According to r2SCAN + transition-state theory, interstitial H in amorphous Ga-Zn oxide (Ga:Zn = 1:1) (162-atom sample no. 4) (remark: a learned potential made the glass; the activation energy is too high, to judge by measurements) has a log10(D [cm²/s]) (q = +1, T = 100 °C) of -15.2, a log10(D [cm²/s]) (q = +1, T = 200 °C) of -12.4, a log10(D [cm²/s]) (q = +1, T = 300 °C) of -10.6 and a log10(D [cm²/s]) (q = +1, T = 400 °C) of -9.4.

According to HISS, O on N's site next to interstitial O in β-Si3N4 in P63/m (on the N site with 3 Si neighbours at a mean 1.73 Å, net spin 1 μB at charge 0 and 0 μB at charge -1) (remark: such values missed their lab check) has a vertical emission energy for radiative electron capture at charge state 0 of 3.41 eV and a vertical photoionization energy for hole emission from charge state 0 of 3.22 eV.

At the HSE06 hybrid DFT level, substitutional N on an O site near the amorphous Al₂O₃/amorphous InGaZnO₄ interface (6.6 Å from interface 2 in a-InGaZnO₄, coordinated by 2 Ga, 1 In and 1 Zn) (remark: one site in one model; a metastable level; the glass itself may hold the carrier; includes a wider rearrangement of the stack; not converged with the cell's size; its depth differs with its charge; this method missed its lab check; includes rebonding) shows an ε_vert(0→+1) − E_VBM(a-InGaZnO₄) of 0.10 eV, an E(q = +1, geometry of q = 0) − E(q = +1, relaxed geometry) of 1.77 eV and a configuration coordinate displacement ΔQ for the +1/0 transition of 22.5 amu^½ Å.

At the r2SCAN+rVV10 level, the etch step (*Si)3SiI + HI(g) → (*Si)2SiI2 + *SiH (HI breaking the Si-Si back bond) on hydrogen-terminated silicon (111) with one Si-H bond per top-layer atom (1.15 nm² slab model) shows a length of the new silicon–iodine bond in the reaction product of 2.50 angstrom and a length of the new silicon–hydrogen bond in the reaction product of 1.51 angstrom.